According to PW91, the (100) surface of CaNi2As2 (I4/mmm) (8.2 Å film) has a density of states within about 0.2 eV of the Fermi level of 0.602 states/eV per atom. According to PBE+D4, Bi substituting for S in a sheet of In6TeSe3S2 (1 in 6) (remark: doubtful: the moment doesn't fit the electron count, so bands are partly filled on this k-mesh) has a net spin moment of the cell of 0.552 μB and a largest spin moment on one atom of 0.185 μB. According to r²SCAN+D3(BJ)-ATM, Ti₂CN (R3̄m, rhombohedral) has a volume of 9.7 Å³ per atom. According to BLYP, a substitutional Cd impurity in fcc Ag (1 out of 27) (remark: doubtful) has a density of states within about 0.4 eV of the Fermi level of 0.250 states/eV per atom. According to DFT (LDA), Pb₂ZrTiO₆ (Pmm2, orthorhombic) has a theoretical widest gap near the Fermi level of 2.192 eV and a theoretical gap between filled and empty levels of 2.192 eV. At the PBE0@PBE level, the (010) facet of HfZrO₄ (P2₁/m, monoclinic) (7.2 Å thick layer) shows an electron affinity of 1.09 eV. At the rev-vdW-DF2 level, a S-for-N substitution (site 1 of 2) in BN (P6̄m2, hexagonal) (1 out of 18) (remark: doubtful: the cell's symmetry or starting geometry may have kept it from a lower structure) shows a lattice constant a of 2.547 Å, a lattice constant c of 6.464 Å, a mean distance from the doped site to its 3 nearest neighbours of 1.701 Å and a change in volume per atom of 2.649 %. At the DFT-r2SCAN level, the (101̄0) facet of LaYO₃ (R32, rhombohedral) (3.5 Å thick layer) shows a surface energy of 0.77 J/m². At the PW91 level, a Pb-for-Al substitution (site 1 of 3) in InGa₂Al₃N₆ (P3m1, trigonal) (1 out of 9) shows a net spin moment of the cell of 0.950 μB and a largest spin moment on one atom of 0.188 μB. At the HSE03 level, the (001) facet of rock-salt AgCl (Fm3̄m, cubic) (13.6 Å thick layer) shows an electron affinity of 3.90 eV. Measurements on AgCl (Fm-3m) find an electron affinity of 3 eV. According to PBE+D3(BJ), the (112̄0) facet of ZnHgTe₂ (R3m, rhombohedral) (11.3 Å thick layer) (remark: doubtful: it includes the strain energy of another functional's geometry) has a surface energy of 0.32 J/m². According to DFT-r2SCAN, a two-dimensional crystal of Hf₄ZrSe₁₀ (C2/m, monoclinic) (2-layer) has a theoretical smallest direct gap of 1.292 eV. According to DFT-PBEsol, neutral C at an interstitial site in SnPtTe₄ (P2/m, monoclinic) (24 atoms per supercell) has a largest shift of a host atom of 1.118 Å. At the HSE06@PBE level, a neutral vacancy on the Se sublattice (site 2 of 3) in W₂Se₃Te (P3m1, trigonal) (24 atoms per supercell) shows a theoretical widest gap near the Fermi level of 0.989 eV and a theoretical gap between filled and empty levels of 0.989 eV. According to DFT-PBE, the (010) facet of Zn₅S₂SeTe₂ (Imm2, orthorhombic) (4.1 Å thick layer) has a mean distance to the nearest neighbour of 2.400 Å, a distance between the film's outermost nuclei of 3.465 Å and a shortest distance between two atoms of 2.257 Å. At the DFT (LDA) level, a (001) surface slab of PaC₂ (~9 Å thick) shows a work function of 4.71 eV.